Computed values

formula, space group, case, theory, remark, result
hexagonal wurtzite Al₀.₇₅Sc₀.₂₅N with a cation-site Hf fraction of 8.33% and an anion-site C fraction of 8.33%, -, "zero stress, one Al₃₂Sc₁₂Hf₄C₄N₄₄ SQS supercell, best unconstrained minimum-energy path found for switching 48 f.u.", r²SCAN+rVV10, -, volume per cation site (TS) 23.23 Å³; c/a ratio at the saddle point 1.450; computed electronic band gap (at the transition state) 2.36 eV
reduced-density amorphous InGaZnO₄ (ρ = 4.75 g cm⁻³), -, "O atom (bonded to 1 In, 1 Ga and 1 Zn; 2.70 Å from the defect) (the higher in coupling of 2 such) at an O vacancy holding one H (charge -1; as H on metal; the missing O was bonded to 1 In and 2 Ga; nearest metals Ga at 1.6 Å, Ga at 1.8 Å, In at 2.3 Å, Zn at 3.2 Å and Zn at 3.2 Å)", LAK on r²SCAN geometries, "such values missed their lab check; a learned potential made the glass; metals trap two of the electrons, and in HSE06 such forms are almost never as stable as charge +1", NQCC C_Q for ¹⁷O 4.82 MHz
cubic rhodium metal, Fm3̄m, "freestanding 1.75 nm thick membrane with (110) surface orientation, made, number of atomic layers N = 13", PBEsol on rescaled r²SCAN geometries, not checked against measurements, "per-atom excess energy E_exc vs. bulk (0 K) 0.276 eV/atom; energy relative to bulk, normalised to the nominal surface area (T = 0 K) 2.85 J/m^2"
cubic aluminum, Fm3̄m, "(111) intrinsic stacking fault, using a short periodic cell", RPBE on r²SCAN geometries, the same calculation in r2SCAN missed its lab check on alloys, fault energy per unit area 118 mJ/m²
baddeleyite-type hafnia, -, interstitial molybdenum (Moᵢ), r²SCAN with HSE06 band edges, a lower state may be missing; less sure for a partly filled d or f shell; the host's gap may be too narrow, (+2/+1) CTL above the VBM 3.42 eV; (+2/+1) CTL below the CBM 2.27 eV; (+1/0) CTL above the VBM 4.27 eV; (+1/0) CTL below the CBM 1.41 eV
Sr-substituted ZnO in the rocksalt structure (Sr cation-site fraction 8.33%), -, "σ = 0, single SQS configuration, Zn₄₄Sr₄O₄₈", r²SCAN+rVV10, -, average AIM (Bader) charge of Zn 1.31 e; average AIM (Bader) charge of Sr 1.54 e; average AIM (Bader) charge of O -1.33 e
the aqueous cleavage of the Si-N bond of SiF3-NHSiH3 (a cluster model of silicon nitride) by water (helped by H2PO4⁻), -, "3 further explicit waters, etchant at 1 mol/L, associative path", ωB97M-V/SMD//B3LYP-D4, this method missed its lab check; the change with temperature is unreliable; ωB97M-V's Si-N barriers are far below those from measured etch rates, Gibbs energy of activation at 80 °C taken as the largest increase from the reactants or any preceding minimum 48.2 kJ mol⁻¹; common logarithm of the transition-state theory (TST) rate per bond per second in 1 molar etchant at 80 °C 5.7; Gibbs energy of activation at 160 °C taken as the largest increase from the reactants or any preceding minimum 50.0 kJ mol⁻¹; common logarithm of the transition-state theory (TST) rate per bond per second in 1 molar etchant at 160 °C 6.9
bare amorphous Al₂O₃ substrate, -, "reaction MoF6 → MoF5* + F*, A = 1.11 nm² per cell", r²SCAN+rVV10, one patch of a glass that a learned potential made, Mo–O separation at the saddle point for the bond that forms 1.84 Å; F–Al separation at the saddle point for the bond that forms 1.69 Å; d_TS(Mo–F) of the bond cleaved in the reaction 2.60 Å; lower bound on ν_imag of the transition state 95 1/cm
amorphous SiO₂ surface with an OH density of 4.1 nm⁻², -, "reaction Mo(CO)6 → Mo(CO)5* + CO at a full inhibitor layer of bis(dimethylamino)dimethylsilane (bound by SiMe2(NMe2)2 + H* → SiC4H12N* + C2H7N; 2.1 per nm²), less one molecule per cell,, A = 1.45 nm² per cell", rev-vdW-DF2//r²SCAN+rVV10, not checked against measurements; one patch of a glass that a learned potential made; the reference layer relaxed to a lower form; the slab has a lower form, "TS energy relative to separated reactants 1.00 eV; activation energy from the adsorbed state 1.49 eV; increase in TS energy caused by the inhibitor, relative to the uninhibited surface, each at its best site 0.48 eV; ΔE_r for forming the adsorbed products from the non-interacting reactants 0.85 eV; reaction energy from the separated reactants to the separated products 1.01 eV"
reaction MoH2(EtCp)* → MoH2* + (EtCp)* on Mo(110), -, -, optB88-vdW//rev-vdW-DF2, the same calculation in rev-vdW-DF2 missed its lab check; a much lower path may exist; DFT didn't follow the whole path, activation barrier relative to the adsorbed reactant 1.61 eV
tetragonal zirconium dioxide, P4₂/nmc, interstitial nickel (Niᵢ), DD-RSH-CAM, a lower state may be missing; less sure for a partly filled d or f shell; this method missed its lab check, (+4/+2) CTL above the VBM 1.78 eV; (+4/+2) CTL below the CBM 4.89 eV; (+2/+1) CTL above the VBM 5.24 eV; (+2/+1) CTL below the CBM 1.43 eV; (+1/0) CTL above the VBM 6.64 eV; (+1/0) CTL below the CBM 0.03 eV
"dissociative electron ionisation of an isolated SnS₂ molecule into SnS⁺, atomic sulfur and 2 outgoing electrons", -, -, B2GP-PLYP-D3(BJ)//ωB97X-D3(BJ), not checked against measurements, "E_th (thermochemical, 0 K) 11.46 eV"